DFT results

1. layered hexagonal (held flat) AlN with Be on 12.5% of the cation sites and Hf on 12.5% of the cation sites, stress-free, one quasi-random Al36Be6Hf6N48 cell: r2SCAN meta-GGA (remark: not checked against measurements) relative energy with respect to the wurtzite phase 175.2 meV per formula unit
2. rock salt GaN with Zn on 37.5% of the cation sites and W on 12.5% of the cation sites, stress-free, one quasi-random Ga24Zn18W6N48 cell: HSE06 on r2SCAN+rVV10 geometries (remark: the same calculation in r2SCAN+rVV10 missed its lab check; a structure has almost no gap, so the k-mesh may be too coarse) relative energy with respect to the wurtzite phase 498.6 meV per formula unit
3. GaN, layered hexagonal, buckling suppressed by constraint, cation-site dopants Ca (33.3%) and Nb (16.7%), fully relaxed Ga24Ca16Nb8N48 supercell, one special quasi-random structure: DFT (PBEsol) (remark: not checked against measurements) relative energy with respect to the wurtzite phase 97.5 meV per formula unit
4. Zn0.67Mg0.33O in the NaCl (B1) structure containing 4.17% beryllium on the metal sites, fully relaxed Zn30Mg16Be2O48 supercell, one special quasi-random structure: r2SCAN meta-GGA (remark: the same calculation in r2SCAN+rVV10 missed its lab check) relative energy with respect to the wurtzite phase 97.4 meV per formula unit
5. germanium-doped zinc blende ZnO, 4.17% of cation sites, with vacancy compensation on 4.17% of cation sites, fully relaxed Zn44Ge2O48 supercell, one special quasi-random structure: DFT (PBEsol) (remark: not checked against measurements) relative energy with respect to the wurtzite phase 16.7 meV per formula unit
6. rock salt Al0.75Sc0.25N with P on 4.17% of the anion sites, stress-free, one quasi-random Al36Sc12P2N46 cell: DFT (PBEsol) (remark: the same calculation in r2SCAN+rVV10 missed its lab check) relative energy with respect to the wurtzite phase 153.9 meV per formula unit
7. Zn/Hf co-doped rocksalt Al0.67Sc0.33N with 4.17% Zn and 4.17% Hf on the cation sites, fully relaxed Al28Sc16Hf2Zn2N48 supercell, one special quasi-random structure: DFT (PBEsol) (remark: the same calculation in r2SCAN+rVV10 missed its lab check) relative energy with respect to the wurtzite phase 24.7 meV per formula unit
8. zinc blende GaN co-doped with 8.33% Li and 16.7% Zr on the cation sites, fully relaxed Ga36Zr8Li4N48 supercell, one special quasi-random structure: HSE06 on r2SCAN+rVV10 geometries (remark: not checked against measurements) relative energy with respect to the wurtzite phase 86.3 meV per formula unit
9. Zn0.67Mg0.33O in the flat-layer P6_3/mmc-type hexagonal structure (planarity imposed), 4.17% of cation sites occupied by Ca, fully relaxed Zn30Mg16Ca2O48 supercell, one special quasi-random structure: DFT (PBEsol) (remark: not checked against measurements) relative energy with respect to the wurtzite phase 48.6 meV per formula unit
10. zinc blende ZnO doped with 33.3% Mn on the cation sites, fully relaxed Zn32Mn16O48 supercell, one special quasi-random structure: r2SCAN meta-GGA (remark: not checked against measurements; an electronic state is unsure; a structure has almost no gap, so the k-mesh may be too coarse) relative energy with respect to the wurtzite phase 16.6 meV per formula unit
11. layered h-AlN (constrained flat) with 25% Y on the cation sublattice and the dopants successively filling adjacent c-planes, fully relaxed Al36Y12N48 supercell: r2SCAN+rVV10 (remark: not checked against measurements) relative energy with respect to the wurtzite phase 317.2 meV per formula unit
12. cubic (zinc blende) AlN with 8.33% cation substitution by Si and 8.33% anion substitution by C, fully relaxed Al44Si4C4N44 supercell, one special quasi-random structure: r2SCAN+rVV10 (remark: not checked against measurements) relative energy with respect to the wurtzite phase 34.4 meV per formula unit
13. cubic rocksalt (B1) ZnO doped with scandium on 8.33% of the cation sites, charge-balanced by vacancies on 4.17% of the cation sites, fully relaxed Zn42Sc4O48 supercell, one special quasi-random structure: HSE06 on r2SCAN+rVV10 geometries (remark: the same calculation in r2SCAN+rVV10 missed its lab check) relative energy with respect to the wurtzite phase 161.4 meV per formula unit
14. rock salt Al0.67Sc0.33N with Si on 8.33% of the cation sites and C on 8.33% of the anion sites, stress-free, one quasi-random Al28Sc16Si4C4N44 cell: r2SCAN+rVV10 (remark: this method missed its lab check) relative energy with respect to the wurtzite phase 198.8 meV per formula unit
15. zinc blende GaN co-doped with 25% Ca and 25% Ge on the cation sites, fully relaxed Ga24Ca12Ge12N48 supercell, one special quasi-random structure: r2SCAN meta-GGA (remark: not checked against measurements) relative energy with respect to the wurtzite phase 72.8 meV per formula unit
16. AlN in the NaCl (B1) structure containing 16.7% yttrium on the metal sites, fully relaxed Al40Y8N48 supercell, one special quasi-random structure: r2SCAN+rVV10 (remark: this method missed its lab check) relative energy with respect to the wurtzite phase 421.3 meV per formula unit